rev-vdW-DF2 run on the reaction Rh(acac)(CO)2* → Rh(acac)(CO)* + CO* on Rh(211) precovered with 1.7 acac per nm², 1.78 nm² cell, acac: acetylacetonate finished: Rh-C distance in the transition state (breaking bond) = 2.48 Å, magnitude of the transition state's imaginary frequency (rigid slab) = 125 cm-1, net Bader charge on the adsorbate in the transition state = -0.95 e, zero-point correction to the forward barrier = -0.11 eV
HSE06 on r2SCAN geometries run on amorphous Ga-Zn mixed oxide with a molar Ga-to-Zn ratio of 1:2, O atom (bonded to 1 Ga and 2 Zn; 3.91 Å from the defect) at an O vacancy (charge 0; the missing O was bonded to 1 Ga and 3 Zn; nearest metals Ga at 1.4 Å, Zn at 2.0 Å, Zn at 2.4 Å, Zn at 2.5 Å and Ga at 3.4 Å) (remark: such values missed their lab check; a learned potential made the glass; includes a lasting rearrangement of the glass) finished: quadrupole coupling C_Q of ¹⁷O = 5.46 MHz
DD-r2SCAN run on sapphire (Al2O3), interstitial W (W_i), total magnetic moment 1 μB for q = +1 and 0 μB for q = 0 finished: mass-weighted displacement ΔQ between the charge states (+1/0) = 1.03 amu^½ Å, largest displacement of an atom between the charge states (+1/0) = 0.07 Å
rev-vdW-DF2//r2SCAN+rVV10 run on adsorbed H2 on 4H-SiC(0001):H with every surface Si site bearing one H, non-dissociative adsorption, θ = 1.02 nm⁻² (remark: not checked against measurements) finished: adsorption energy (negative if bound) = -0.03 eV
DD-RSH-CAM run on zinc-blende InAs in F-43m, Sr on In's site (remark: unreliable, as a larger cell changes the relaxation energy greatly; this method missed its lab check on levels) finished: relaxation energy (hole capture at charge -1) = 0.26 eV
RPBE//r2SCAN+rVV10 run on H/AlN(0001), with the reaction site excluded from the H coverage, reaction GaCl(g) + NH2* → NH(GaHCl)* (insertion in a surface bond) at a surface Al atom, 0.75 ML H coverage, H on an adjacent Al, 1.00 nm² surface cell (remark: not checked against measurements; the surface rearranged as it relaxed) finished: adsorption energy before reaction (negative if bound) = -1.34 eV
B3LYP-D4/C-PCM run on transition state in the aqueous cleavage of the Ge-Si bond of Ge(OH)-Si at a corner of a ten-atom cage cut from silicon and capped with H, as on a (111) face, with Si elsewhere (a cluster model of SiGe) by water, 3 further explicit waters, in pure water, direct path with no adduct; at this point: Ge-O forms, Ge-Si breaks and H transfer finished: Ge-Si distance (bond to the leaving group) = 3.896 Å, magnitude of the imaginary frequency = 529 cm-1, Ge-O distance (forming bond) = 1.889 Å, angle between the forming bond and the bond to the leaving group = 56 degrees
DFT (r2SCAN) run on amorphous In-Ga-Zn-O (In:Ga:Zn = 3:1:2), H on metal at an O vacancy holding one H (charge +1) (remark: such values missed their lab check, which had only other elements; a learned potential made the glass; some sites aren't minima in HSE06; some sites include a lasting rearrangement of the glass) finished: size of the quadrupole coupling C_Q of ²H (mean over 21 sites) = 0.049 MHz, size of the quadrupole coupling C_Q of ²H (lowest of 21 sites) = 0.030 MHz, size of the quadrupole coupling C_Q of ²H (highest of 21 sites) = 0.073 MHz, scatter (1σ) of the size of the quadrupole coupling C_Q of ²H (over 21 sites) = 0.012 MHz
ωB97M-V/C-PCM//B3LYP-D4 run on wet etching of the Si-C bond of SiF3-CH=CH2 by HF2⁻ (cluster for a low-k film before or after plasma treatment), explicit solvation by 3 further H2O, 1 mol dm⁻³ etchant, by an associative mechanism (remark: this method missed its lab check; the change with temperature is unreliable) finished: log10 of the Eyring rate per bond in s⁻¹ (80 °C, 1 mol/L of etchant) = -1.0
DFT (r2SCAN) run on amorphous In-Zn mixed oxide with a molar In-to-Zn ratio of 1:3, O atom (bonded to 2 In and 2 Zn; 3.28 Å from the defect) at an O vacancy with one H 2.1 Å away (charge -1; as H on metal; the missing O was bonded to 2 In and 2 Zn; the metals nearest to the vacant site are Zn at 1.7 Å, In at 2.0 Å, Zn at 2.3 Å, In at 2.6 Å and Zn at 2.6 Å) (remark: such values missed their lab check; a learned potential made the glass; it may ionize in a larger cell; metals trap two of the electrons, and in HSE06 such forms are almost never as stable as charge +1) finished: quadrupole coupling C_Q of ¹⁷O = 3.01 MHz, field-gradient asymmetry η = 0.48
r2SCAN molecular dynamics run on InGaAs2, As knock-on, CuAu-type ordered zinc blende, 2 Ga + 2 In nearest neighbours, 144-atom supercell, 0 K, PKA ≈3° from [1-11] and 5° from the nearest bond, impact parameter 0.2 Å to the Ga atom 2.5 Å ahead along the path, single trajectory at E_PKA = 9.95 eV finished: potential energy over the perfect crystal's (at 61.89 fs) = 3.40 eV, potential energy over the perfect crystal's (at 90.39 fs) = 5.91 eV, potential energy over the perfect crystal's (at 137.12 fs) = 6.71 eV, potential energy over the perfect crystal's (at 204.62 fs) = 7.50 eV, potential energy over the perfect crystal's (at 302.12 fs) = 6.86 eV, potential energy over the perfect crystal's (at 452.12 fs) = 6.89 eV
transition-state theory on RPBE with PBEsol's prefactor run on a single Fe adatom at a B step (with a triangular microfacet) of Pt(111) (remark: the same calculation in r2SCAN+rVV10 missed its lab check on barriers) finished: rate per path of hopping on the terrace (25 °C) = 5.7e+08 s⁻¹, rate per path of hopping on the terrace (100 °C) = 3.3e+09 s⁻¹, rate per path of hopping on the terrace (250 °C) = 2.4e+10 s⁻¹, rate per path of hopping on the terrace (400 °C) = 7.2e+10 s⁻¹
LAK on r2SCAN geometries run on amorphous Ga-Zn oxide (Ga:Zn = 1:1), O atom (bonded to 1 Ga and 2 Zn; 1.69 Å from the defect) at interstitial H (charge -1; as a hydroxyl; nearest metals Zn at 2.6 Å, Ga at 2.6 Å, Zn at 2.7 Å, Zn at 2.8 Å and Ga at 2.9 Å) (remark: such values missed their lab check; a learned potential made the glass; metals trap two of the electrons; the sign means little, as η is near 1) finished: quadrupole coupling C_Q of ¹⁷O = -3.04 MHz
r2SCAN+rVV10 run on vertically stacked bilayer of HfSSe over HfS2 (HfSSe ordered Se-Hf-S from below) in AbC BcA stacking, stacking notation starts at the bottom, capitals mark anions, common in-plane lattice imposed on the layers (remark: not checked against measurements) finished: valence band maximum relative to the vacuum above (at Γ) = -6.034 eV, share of the valence band maximum on layer 1 from the bottom = 0.00 %, share of the valence band maximum on layer 2 from the bottom = 100 %, conduction band minimum relative to the vacuum above (at M) = -5.101 eV, share of the conduction band minimum on layer 1 from the bottom = 55 %, share of the conduction band minimum on layer 2 from the bottom = 45 %
r2SCAN+rVV10 run on SiBCN glass (H atomic fraction 8%, model stoichiometry Si28B24N54C8H10), reaction Si-N + HBr → Si-Br + H-N of one molecule with one Si-N bond, at one 1.77 Å bond picked for a low transition state and for a low product, with the attacked Si bonded to 3 N and 1 C, and the leaving N to 1 H, 1 B and 1 Si at angles of 108° and 146° to the bond, before the molecule comes (remark: the glass is a bond-switching model) finished: Bader charge of the attacked Si = 2.99 e, Bader charge of the leaving N = -1.93 e
PBE0-D3(BJ)/SMD//B3LYP-D4 run on bond-breaking attack by aqueous HF, with H3O⁺ present, on the Hf–O bond of the Hf-silicate model cluster HfF3–OSi(OH)3, microsolvated by 3 additional H2O, c(preassociated etchant) = 1 mol/L, entering ligand first adds to the metal center (remark: this method missed its lab check; B3LYP-D4 and ωB97M-V disagree, so the saddle may be misplaced; the metal has fewer neighbors than in many solids, so may react far more easily than its film; the metal may hold too few waters; ωB97M-V's barriers on metals are below measured ones; forms with a further bridge, which can be much lower, were left out) finished: Gibbs energy barrier at 25 °C (largest rise from the reactants or any minimum reached first) = 47.5 kJ/mol, log10 of the Eyring rate per bond in s⁻¹ (25 °C, 1 mol/L of preassociated etchant) = 4.5
binary-encounter-Bethe (BEB) theory on G0W0 levels//ωB97X-D3(BJ) run on gaseous CoOF2, name: difluorooxocobalt (remark: not checked against measurements) finished: total electron-impact ionization cross section at 15 eV = 0.137 Å², total electron-impact ionization cross section at 20 eV = 1.23 Å², total electron-impact ionization cross section at 30 eV = 3.22 Å², total electron-impact ionization cross section at 50 eV = 5.43 Å², total electron-impact ionization cross section at 70 eV = 6.40 Å², total electron-impact ionization cross section at 100 eV = 6.94 Å²
ωB97M-V//ωB97X-D3(BJ) run on gas-phase ion-pair formation e⁻ + RuH(hfac)(CO)2 → RuH(CO)2⁺ + hfac⁻ + e⁻, hfac: hexafluoroacetylacetonato (remark: not checked against measurements) finished: thermochemical threshold energy at 0 K = 8.02 eV
G0W0@ωB97X-D3(BJ)//ωB97X-D3(BJ) run on gaseous VCl3(NEt2), name: trichloro(diethylamido)vanadium (remark: not checked against measurements) finished: binding energy of occupied level 7 (counted from the highest, with levels of like energy grouped) = 12.0 eV, binding energy of occupied level 8 (counted from the highest, with levels of like energy grouped) = 12.3 eV, binding energy of occupied level 9 (counted from the highest, with levels of like energy grouped) = 12.4 eV, binding energy of occupied level 10 (counted from the highest, with levels of like energy grouped) = 12.5 eV, binding energy of occupied level 11 (counted from the highest, with levels of like energy grouped) = 12.7 eV, binding energy of occupied level 12 (counted from the highest, with levels of like energy grouped) = 12.9 eV
optB88-vdW//rev-vdW-DF2 run on Cl loss from SiH2Cl2* to give SiH2Cl* and Cl* on the Si-terminated (110) facet of Mo3Si already carrying 7.4 Br adatoms per nm², simulation cell of 1.35 nm² in the surface plane (remark: the same calculation in rev-vdW-DF2 missed its lab check on clean surfaces' barriers) finished: activation barrier from the adsorbed reactant = 2.55 eV, reverse activation barrier from the separately adsorbed products = 1.03 eV, energy of the transition state relative to the gas-phase reactant = 2.14 eV
ωB97M-V/SMD//B3LYP-D4 run on TS3 (SiF3-OSi(OH)3 + H3PO4, Si–O cleavage path, SiO2 cluster model, aq.), 1 further explicit water, etchant at 1 mol/L, associative path; at this point: H transfer finished: Si-O Wiberg bond order (bond to the leaving group) = 0.44, intrinsic atomic orbital charge on the central Si = 1.97 e, intrinsic atomic orbital charge on the leaving O = -0.91 e
rev-vdW-DF2 run on reaction Al(CH3)3* → Al(CH3)2* + CH3* on Al-terminated θ-CuAl2(001) precovered with 3.8 (Cp) per nm², simulation cell of 1.83 nm² in the surface plane (remark: this method puts whole depositions too far uphill; the surface itself rearranges; an adsorbed state may be short-lived; the search may have missed a lower arrangement of the layer) finished: reaction energy (each species adsorbed separately) = 1.03 eV
r2SCAN+rVV10 run on Ru(0001), with a quarter layer of O in hcp hollows (2×2), band of the antisymmetric C-H stretch of CH3 bonded to N (mixed with the C-H stretch of CH3 bonded to N; the 3rd highest in wavenumber of 3 such; 2 modes per cell) at the reacting site after the step Hf(NMe2)4 → Hf(NMe2)3* + NMe2*, 1.0 nm² cell (remark: such values missed their lab check in r2SCAN+rVV10; the product may have lower forms) finished: harmonic wavenumber (intensity-weighted mean) = 2951 cm-1, anharmonic wavenumber (Morse estimate) = 2818 cm-1, harmonic wavenumber with D in place of H = 2184 cm-1
rev-vdW-DF2 run on cyclo[C(CH2CH3)(SiI2)CHCHCHCH]* → cyclo[C(CH2CH3)(SiI)CHCHCHCH]* + I* on the Ni/Si-terminated NiSi(010) surface (axes b < a < c) (remark: this method missed its lab check) finished: activation barrier from the adsorbed reactant = 0.26 eV